First-principles data

short-circuited Ti(0001)/ZrO2(111)/Ti(0001) capacitor with a polar Pca2_1 film, 6 cation planes thick, hcp Ti strained to fit the film, single domain, polarization counted from cubic fluorite by TASK on r2SCAN+rVV10 geometries (remark: the same calculation in r2SCAN+rVV10 missed its lab check; the electrode is strained by up to 7.4%; an electrode reconstructed; an interface reacted; includes any change in the interface's bonding) -> n-type Schottky barrier for P away from the electrode relative to P toward it -0.10 eV
Br-covered Pt(111) at a coverage of 3.7 Br atoms/nm², starting from the clean surface, 0.80 nm² cell by rev-vdW-DF2//r2SCAN+rVV10 (remark: r2SCAN+rVV10 missed its lab check on level shifts; r2SCAN+rVV10's magnetism here may be an artefact) -> electron work function 5.10 eV, shift in work function (ΔΦ) caused by the surface modification -0.83 eV
surface reaction CH3CH2C(O)CHCCC(ads) + O(ads) → CH3CHC(O)CHCCC(ads) + OH(ads) on Ir(211) by RPBE//rev-vdW-DF2 (remark: not checked against measurements) -> energy of reaction with all species adsorbed separately 0.35 eV
a-HfO2 with a surface OH coverage of 6.7 per nm², tetrakis(tert-butoxo)hafnium adsorbed on a full inhibitor layer of trimethoxy(propyl)silane (bound by Si(nPr)(OMe)3 + H* → SiC5H13O2* + CH4O; 2.5 per nm²), less one molecule per cell,, 1.19 nm² cell by transition-state theory on ωB97M-V//r2SCAN+rVV10 (remark: not checked against measurements; crowded by its periodic images; one patch of a glass that a learned potential made; with estimated vibrations) -> Arrhenius parameter E_a of molecular desorption at 250 °C 1.17 eV, log10 of the rate constant for non-dissociative desorption in s⁻¹ at 150 °C 6.8, log10 of the rate constant for non-dissociative desorption in s⁻¹ at 250 °C 9.5, log10 of the rate constant for non-dissociative desorption in s⁻¹ at 350 °C 11.3
BPSG (Si28B6P4O75 model, Si:B:P = 14:3:2), reaction Si-O + NH3 → Si-NH2 + H-O of one molecule with one Si-O bond, at one 1.61 Å bond picked as typical, with the attacked Si bonded to 4 O, and the leaving O to 2 Si at an angle of 139° to the bond, at the transition state by r2SCAN+rVV10 (remark: the glass is a bond-switching model; a higher saddle may lie on the way) -> imaginary frequency ν‡ with the rest of the glass network frozen 398 cm^-1, Si(attacked)–O(leaving) distance 2.14 Å, d(Si–N) between the attacked atom and the N from the molecule 1.80 Å, interatomic distance between the reacting molecule's N and the migrating H 1.40 Å, distance between the leaving-group oxygen and the transferring hydrogen 1.10 Å
aqueous [Ga(NH3)3(H2O)3]³⁺, octahedral, singlet by B3LYP-D4/C-PCM with no outer waters -> O–H bond length for the most positively charged H 0.974 Å, vibrational zero-point energy 509.9 kJ mol⁻¹, number of atoms coordinated to Ga 6
a-Si3N4 with an areal density of 4.3 per nm² for NH2 and 4.3 per nm² for NH, reaction [C8H17O3P]H* + MoCl5 → [C8H17O3P]MoCl4* + HCl at a full inhibitor layer of octylphosphonic acid (bound by OctPO3H2 + NH2* → PC8H18O3* + NH3; 4.3 per nm²), less one molecule per cell,, 1.16 nm² cell by rev-vdW-DF2//r2SCAN+rVV10 (remark: not checked against measurements; an unconfirmed saddle; its edge-sharing tetrahedra may be unusually reactive; one patch of a glass that a learned potential made; the reference layer relaxed to a lower form; the slab has a lower form) -> TS energy relative to separated reactants 0.60 eV, activation energy from the adsorbed state 1.06 eV
180° polarization domain wall on the (110) plane of orthorhombic Hf0.5Zr0.5O2 (space group No. 29, Pca2_1), a twin that exchanges a and b, by the operation (b,a,-c), cations ordered in planes that alternate along c by HSE06 on r2SCAN+rVV10 geometries (remark: not checked against measurements) -> domain wall energy density 474 mJ/m², rigid-wall hopping barrier for one step, O staying in its cation tetrahedron 98.3 mJ/m²
clean Cu(111), H2 adsorbed on a full inhibitor layer of ethanethiol (bound by EtSH → C2H5S* + ½ H2; 6.1 per nm²), 1.48 nm² cell by optB88-vdW//r2SCAN+rVV10 (remark: r2SCAN+rVV10 missed its lab check on layers' densities and losses) -> E_ads of the molecule (negative = bound) -0.05 eV
CH3NC(CH3)NCH2* on Al-terminated θ-CuAl2(001) by RPBE//rev-vdW-DF2 (remark: the same calculation in rev-vdW-DF2 missed its lab check on binding energies) -> harmonic Gibbs free energy of adsorption at 10 Pa and 200 °C -0.79 eV, harmonic Gibbs free energy of adsorption at 10 Pa and 300 °C -0.48 eV, harmonic Gibbs free energy of adsorption at 10 Pa and 400 °C -0.18 eV
reaction HiPr-amd* → iPr-amd* + H* on Ni/Si-terminated NiSi(111), HiPr-amd: N,N'-diisopropylacetamidine, iPr-amd: N,N'-diisopropylacetamidinate by rev-vdW-DF2 -> length of the breaking N-H bond in the transition state 1.50 Å, transition-state imaginary-mode wavenumber with immobile slab atoms, sign dropped 1184 cm^-1, Bader charge on the adsorbate in the transition state (net) -1.76 e, ΔE_ZPE‡ for the forward reaction -0.21 eV
H-covered 3C-SiC(001)-2×1, band of the Si-H stretch of SiH bonded to two C and Si (one mode per cell) at the reacting site after the step CH3(g) + H* → CH4(g) (at a surface Si atom), 1.5 nm² cell by r2SCAN+rVV10 (remark: the product may have lower forms) -> harmonic wavenumber 2169 cm^-1, Morse-corrected vibrational frequency 2090 cm^-1, harmonic wavenumber after deuteration (H → D) 1560 cm^-1